Computed values

compound  case  theory  remark  Et − EV (+3/+2, m-HfO2) [eV]  Et − EV (+2/+1, m-HfO2) [eV]
O vacancy with added NH near the interface of monoclinic HfO2(001) on amorphous SiO2  2.0 angstroms inside the SiO2 (amorphous) from interface 1  DFT (r2SCAN)  one site in one model; a metastable level in HSE06; the same calculation in HSE06 missed its lab check  1.28  0.73